At the r2SCAN level, the Li-Mn pair (Li_Ga–Mn_Ga) in wurtzite gallium(III) nitride (space group P6_3mc, hexagonal) (charge -1, Cs symmetry, local vibrational mode: the 7th highest of 7, in a phonon gap) shows a fractional contribution of the defect's lithium atom to the kinetic energy of the mode of 0.82 and an inclination to the c axis of the motion of the lithium atom in the defect of 64 °.
At the r2SCAN level, the O-Sn pair (O_P–Sn_In) in zinc-blende indium(III) phosphide (charge 0, C3v symmetry, local vibrational mode: the 2nd highest of 2, in a phonon gap) shows a fractional contribution of the defect's oxygen atom to the kinetic energy of the mode of 0.85, a proportion of the vibrational mode's kinetic energy carried by an In neighbour 2.17 Å away from the O of the defect (greater share of 2 such neighbours) of 0.03, a normalized kinetic energy distribution (KED) weight in the mode for a neighboring In atom 2.18 Å away from the defect's O of 0.03, a fraction of the mode's kinetic energy on an In atom 2.17 Å from the defect's O (smaller fraction of 2 such atoms) of 0.03 and a displacement angle θ relative to ⟨111⟩ (defect O) of 0 °.
According to r2SCAN, Al on Hf's site next to C on O's site in HfZrO4 (space group Pc) (polar orthorhombic phase, Hf and Zr in alternate (001) planes, charge +3, at a 3-fold site of O, C1 symmetry, local vibrational mode: the 2nd highest of 3, an asymmetric O-C-O stretch) has a fractional contribution of the defect's carbon atom to the kinetic energy of the mode of 0.67, a normalized kinetic energy distribution (KED) weight in the mode for a neighboring O atom 1.30 Å away from the defect's C of 0.25 and a normalized kinetic energy distribution (KED) weight in the mode for a neighboring O atom 1.29 Å away from the defect's C of 0.07.
According to r2SCAN, the As-B pair (As_Ga–B_Ga) in cubic gallium(III) arsenide (charge +2, Cs symmetry, local vibrational mode: the 3rd highest of 3) has a fractional contribution of the defect's boron atom to the kinetic energy of the mode of 0.93, a normalized kinetic energy distribution (KED) weight in the mode for a neighboring As atom 2.19 Å away from the defect's B of 0.02 and a displacement angle θ relative to ⟨110⟩ (defect B) of 9 °.
At the r2SCAN level, the C-S pair (C_Ge–S_Ge) in alpha-germanium (at the measured lattice, charge 0, C3v symmetry, local vibrational mode: the highest of 2, 2-fold degenerate) shows a fractional contribution of the defect's carbon atom to the kinetic energy of the mode of 0.93, a maximum kinetic energy distribution (KED) fraction among the 3 germanium atoms 1.95 Å from the defect's carbon of 0.02, a 2nd highest kinetic energy distribution (KED) fraction among the 3 germanium atoms 1.95 Å from the defect's carbon of 0.02 and a kinetic energy fraction of the mode localised on the 3rd largest contributor of the 3 Ge neighbours at 1.95 Å from the defect C of 0.02.
At the r2SCAN level, the P-P pair (P_Si–P_Si) in disilicon dinitride oxide (space group Cmc2_1, orthorhombic) (charge 0, C1 symmetry, local vibrational mode: the 2nd highest of 2, mostly of atoms other than the defect's P, in a phonon gap) shows a mode KE fraction on one nearby N of 0.29, a normalized kinetic energy distribution (KED) weight in the mode for a neighboring N atom 1.68 Å away from the defect's P of 0.20, a normalized kinetic energy distribution (KED) weight in the mode for a neighboring N atom 1.67 Å away from the defect's P of 0.12 and a fractional contribution of the defect's phosphorus atom to the kinetic energy of the mode of 0.08.
According to r2SCAN, a vacancy of Se next to interstitial H in 2H-WSe2 (space group P63/mmc) (2H polytype, at the measured lattice, charge 0, Cs symmetry, local vibrational mode: the highest of 3) has a fractional contribution of the defect's hydrogen atom to the kinetic energy of the mode of 1 and an inclination to the c axis of the motion of the hydrogen atom in the defect of 17 °.
At the r2SCAN level, C on As's site next to interstitial H in cubic BAs (space group F-43m) (charge 0, C3v symmetry, local vibrational mode: the 6th highest of 9, mostly of atoms other than the defect's H and C, in a phonon gap) shows a maximum kinetic energy distribution (KED) fraction among the 3 boron atoms 1.70 Å from the defect's carbon of 0.29, a 2nd highest kinetic energy distribution (KED) fraction among the 3 boron atoms 1.70 Å from the defect's carbon of 0.29 and a kinetic energy fraction of the mode localised on the 3rd largest contributor of the 3 B neighbours at 1.70 Å from the defect C of 0.29.
At the r2SCAN level, the vacancy-H pair (V_O–H_i) in C-type yttrium(III) oxide (charge +1, C1 symmetry, local vibrational mode: the highest of 3) (remark: the H fills the vacancy) shows a fractional contribution of the defect's hydrogen atom to the kinetic energy of the mode of 0.98 and a displacement angle θ relative to ⟨111⟩ (defect H) of 22 °.
At the r2SCAN level, the Al-vacancy pair (Al_La–V_O) in A-type lanthanum(III) oxide (charge +1, at a 6-fold site of O, C1 but nearly Cs symmetry, local vibrational mode: the highest of 4) shows a fractional contribution of the defect's aluminum atom to the kinetic energy of the mode of 0.43, a proportion of the vibrational mode's kinetic energy carried by an O neighbour 1.80 Å away from the Al of the defect (greater share of 2 such neighbours) of 0.34, a fraction of the mode's kinetic energy on an O atom 1.80 Å from the defect's Al (smaller fraction of 2 such atoms) of 0.17 and an inclination to the c axis of the motion of the aluminum atom in the defect of 85 °.
At the r2SCAN level, Cl on S's site next to interstitial H in 2H-WS2 (space group P63/mmc) (2H polytype, at the measured lattice, charge -1, Cs symmetry, local vibrational mode: the 5th highest of 5, mostly of atoms other than the defect's H, in a phonon gap) shows a squared amplitude of the normalized mass-weighted eigenvector on a Cl atom 2.06 Å from the defect H of 0.81, a squared amplitude of the normalized mass-weighted eigenvector on a W atom 1.80 Å from the defect H of 0.02 and a squared amplitude of the normalized mass-weighted eigenvector on a W atom 1.81 Å from the defect H of 0.02.
At the r2SCAN level, the C-H pair (C_O–H_i) in ferroelectric orthorhombic hafnium dioxide (charge +3, at a 3-fold site of O, C1 symmetry, local vibrational mode: the 2nd highest of 5, a bend or wag of H across its bond to C) shows a fractional contribution of the defect's hydrogen atom to the kinetic energy of the mode of 0.94, a fractional contribution of the defect's carbon atom to the kinetic energy of the mode of 0.02 and a normalized kinetic energy distribution (KED) weight in the mode for a neighboring O atom 1.44 Å away from the defect's C of 0.02.